Simulation summary

We ran DFT-r2SCAN on cubic Sr<sub>2</sub>ScCuO<sub>6</sub> (Fm-3m) and found that its density ρ is 5.225 g cm⁻³, its nearest-neighbor distance averaged over all atoms is 2.071 angstrom, its a-axis length is 7.845 angstrom and its average Cu-site bond length (6 nearest neighbors) is 1.874 angstrom.
When MoW6 (C2/m) (at 12 GPa) is calculated with GFN1-xTB (tight binding), the volume per atom is 16.5 Å3/atom.
When CrMg2AuN (P4/mmm, No. 123) is calculated with DFT-PBEsol (remark: not the ground state), the net magnetic moment μ is 0.48 Bohr magnetons per atom.
We ran r²SCANh on tetragonal ordered GaAs<sub>0.4</sub>Sb<sub>0.6</sub> (I-4m2) and found that its computed E<sub>g</sub>^dir is 0.804 eV.
We ran r²SCAN+rVV10 on WTlOCl4 (C2/m) (remark: doubtful: a missing or small moment may come from starting with too little spin, or none) and found that its formation energy per atom is -1.39 eV/atom.
When tetragonal WPd<sub>7</sub> (I4/mmm) (at a pressure of 3 GPa) is calculated with PET-MAD-S 1.6 (machine-learned potential), the volume per atom is 14.7 Å3/atom.
We ran DFT-PBEsol on tetragonal Cd<sub>3</sub>Dy (I4/mmm) (remark: doubtful: the cells may differ in a second way, such as a distortion that only some of them made, so their differences needn't come from the stated change) and found that its max. atomic spin moment m<sub>s</sub> is 4.551 μB.
When Ti4Co8Sn3Si (R-3m) (on the lattice of Mn4Co8Sn3Si) is calculated with DFT-r2SCAN, the density of states within about 0.4 eV of the Fermi energy is 0.220 states/eV per atom and the max. atomic spin moment m<sub>s</sub> is 1.177 μB.
When monoclinic SiH<sub>2</sub>Br<sub>2</sub> (C2/c) is calculated with DFT (LDA) (remark: doubtful), the average electron effective mass is 0.46 m₀.
When triclinic NbMoWPt<sub>2</sub>Si<sub>6</sub> (P1) (ordered, space group P1, 0% unlike pairs) is calculated with DFT-PBEsol, the formation energy per atom is -0.40 eV/atom.
We ran DFT-r2SCAN on tetragonal Be<sub>8</sub>CoIrAl<sub>2</sub> (P-4m2) (at a pressure of 1.5 GPa) and found that its lowest photon energy hν with α ≥ 10 μm⁻¹ is 1.094 eV, its optical reflectivity at a wavelength of 589 nm is 48.18 %, its refractive index n (λ = 589 nm) is 4.758, its 589 nm extinction coefficient is 1.891, its refractive index n (λ = 193 nm) is 2.083 and its 193 nm extinction coefficient is 2.600.
We ran HISS on monoclinic Ni<sub>4</sub>AgPdSn<sub>8</sub> (C2/m) (-3% equibiaxial strain in (001)) (remark: doubtful) and found that its strain energy is 20.95 meV per atom.
We ran MS-B86bl on orthorhombic Ce<sub>2</sub>MnCuSi<sub>4</sub> (Amm2) (remark: doubtful: it includes the strain energy of another functional's geometry) and found that its formation energy per atom is -0.49 eV/atom.
We ran DFT-PBEsol on triclinic RbTeO<sub>4</sub>F (P-1) and found that its average electron effective mass is 1.41 m₀.
We ran DFT-PBEsol on tetragonal Co<sub>4</sub>Rh<sub>5</sub>Zn (P4/mmm) (under uniaxial strain of -1% in the [100] direction) and found that its net magnetic moment μ is 0.69 Bohr magnetons per atom.
We ran vdW-DF2 on MnNi2Al (P4/mmm) and found that its net magnetic moment μ is 1.05 Bohr magnetons per atom.